r2SCAN gives Pt$_{2}$MoTa in P4/mmm a formation energy of -0.54 eV per atom. r2SCAN predicts that Sc$_{8}$As$_{3}$Se$_{4}$S in R$\bar{3}$m has an ε″ (interband, 0.5 eV) of 8.9, an ε″ (interband, 0.75 eV) of 13, an ε″ (interband, 1 eV) of 9.4, an ε″ (interband, 1.25 eV) of 4.7, an ε″ (interband, 1.5 eV) of 3.2 and an ε″ (interband, 2 eV) of 3.8. r²SCAN+U+rVV10 predicts that C$_{4}$H$_{10}$CoKN$_{2}$O$_{7}$ in P2/c has a pressure coefficient of the band gap dE_g/dP of -11.3 meV/GPa, a computed volume deformation potential of the band gap a$_{V}$ of 0.25 eV, a computed direct-gap volume deformation potential a$_{V}$ of 0.25 eV and a modulus of hydrostatic compression of 22.3 GPa. r2SCAN gives NaC3O3 in Fddd a modulus of rigidity of 10.4 GPa, a Young's modulus E of 28.0 GPa, a Poisson's ratio of 0.34, a ρ of 2.23 g/cm^3, a modulus of hydrostatic compression of 27.7 GPa and a universal anisotropy index (5G_V/G$_{R}$ + K$_{V}$/K$_{R}$ − 6) of 8.1. r2SCAN predicts that Sn$_{2}$Ni$_{7}$SiP$_{2}$ in I4/mmm has a V/N of 14.2 Å^3/atom. r2SCAN gives HfNi$_{2}$Si in P6$_{3}$/mmc a magnetic moment per atom of 0.04 μ_B/atom. r²SCAN+U predicts that PuTlO$_{4}$ in P2$_{1}$/c has a mean Bader charge on thallium atoms of 0.87 e, a mean Bader charge on plutonium atoms of 2.79 e and a mean Bader charge on oxygen atoms of -0.91 e. r2SCAN predicts that tin-119 Mössbauer spectra of SnRh$_{5}$Ti$_{2}$ in Pbam has an isomeric shift of Sn referred to CaSnO$_{3}$ or SnO$_{2}$ of 1.31 mm/s, a Mössbauer quadrupole splitting of tin of -0.40 mm/s, a zz component of the Sn electric-field-gradient tensor in its principal axis system of 4.78 ×10²¹ V/m² and an EFG asymmetry (Sn) of 0.33.